Computed values

Calculations on BaYF5 (P4/mmm, No. 123) with evGW0@r2SCAN yield a calculated minimum vertical band gap of 10.55 eV. With r2SCAN+D3(BJ), we obtain for NaLi2BrI2 (I4/mmm) (at 1 GPa) a calculated minimum vertical band gap of 5.119 eV. Calculations on Ag3VS2Se2 (Cmm2) (on the lattice of Na3VS2Se2) with HSE yield a calculated minimum vertical band gap of 1.900 eV. Calculations on Al3B4N7 (R3m, No. 160) with GGA-PBEsol yield a calculated minimum vertical band gap of 3.816 eV.